Computed values

formula & system & functional & remark & vacuum-level shift upon adsorption (vs. the adsorbate-free surface) [eV] \\
\hline
α-quartz SiO2(10-10) with 7.6 vicinal silanols per nm² & adsorbed product of the step O-H* + HfCl4 → O-HfCl3* + HCl, coverage 0.76 per nm² & r2SCAN on r2SCAN+rVV10 geometries & the product may have lower forms & 0.48 \\